Computed values

We ran PBEsol ΔSCF on r2SCAN+rVV10 geometries on a surface Mo atom (bonded to O and 10 Mo, and to O of the adsorbate; 1.0 Å below the adsorbate-free surface's top heavy atom) beside intact adsorbed tricarbonyl(1,3-cyclohexadiene)ruthenium on 0.5 ML O(3-fold hollow)/Mo(110)-(2×1) (surface coverage 0.89 nm⁻²) (remark: its lab check passed, but had no case like this; a bond of the surface opens) and found that its Mo 3d5/2 BE (vs. EF, one-point calibration to experiment) is 228.23 eV and its XPS chemical shift of Mo 3d5/2 from the substrate component is 0.33 eV.